* rhombohedral TiTaCSi in R3m, No. 160: PET-OMAD-S (machine-learned potential) G_VRH 54.44 GPa, aggregate Young's modulus Y (VRH) 148.4 GPa, C11 277.6 GPa, C12 118.0 GPa, C13 130.1 GPa, C33 316.4 GPa
* trigonal AlTaHfC in P-3m1, No. 164: PET-MAD-S 1.6 (machine-learned potential) G_VRH 118.0 GPa, aggregate Young's modulus Y (VRH) 280.9 GPa, C11 292.2 GPa, C12 62.43 GPa, C13 92.72 GPa, C33 280.9 GPa